* TlHBr$_{2}$ (space group No. 140), [110], [001] shear strain component = +4.5%: DFT (PBEsol) reciprocal of the direction-averaged inverse hole effective mass 0.526 m₀, E$_{strain}$ 1.143 meV/atom, shearing stress 0.305 GPa
* C$_{14}$H$_{8}$N$_{2}$ (space group No. 4): r2SCAN+D3(BJ) (remark: doubtful: two programs disagree under rVV10) reciprocal of the direction-averaged inverse hole effective mass 2.945 m₀